Calculated properties

formula, symmetry, functional, remark, net magnetic moment μ [μB/atom]
Cs₂TeSe₃, Cm, r2SCAN+rVV10, -, 0.00
RuBe2, I4/mmm, DFT (r2SCAN), -, 0.00
AgAlSnS4, I-4, r2SCAN+rVV10, -, 0.00
Li₃Ga, Fm3̄m, DFT (PBEsol), -, 0.00
CsMgSb, P4/nmm, r2SCAN+rVV10, -, 0.00
PbBi₂O₄, C2/c, DFT (PBE), -, 0.00
LaNi2N2, I-4m2, DFT (r2SCAN), the magnetic order is undecided, 0.00
Cs₂AgSb, Cmcm, r2SCAN+rVV10, -, 0.00
Sr₃CaSn₁₆, Imm2, DFT (r2SCAN), -, 0.00
HgReO4, P-1, r2SCAN+rVV10, -, 0.00
Ca₂PoI₂, R3̄m, HSE06+D3, -, 0.00
MoO(SeO3)2, P1, r2SCAN+rVV10, -, 0.00
LaHg₃, P6₃/mmc, DFT (r2SCAN), -, 0.00
Th₂PON, P3m1, DFT (r2SCAN), -, 0.00
PaTc2Sb, Fm-3m, DFT (r2SCAN), -, 0.00
LaPd₂H₂, P6/mmm, DFT (r2SCAN), -, 0.00
Na₅Bi₂H, C2/m, DFT (r2SCAN), -, 0.00
barium imide, P4/nmm, r2SCAN+rVV10, -, 0.00
Bi₂InSe₄Cl, R3m, r2SCAN+rVV10, -, 0.00
SrCaZnBiAs, Cmc2₁, hybrid DFT (HSE06), -, 0.00
2H-plumbous iodide, P3̄m1, vdW-DF3-opt2, -, 0.00
RaZr₄S₈, P2/m, DFT (r2SCAN), -, 0.00
Cs₂KAl₃F₁₂, R3̄m, DFT (r2SCAN), -, 0.00
LiAlSnF₆, R3m, DFT (r2SCAN), -, 0.00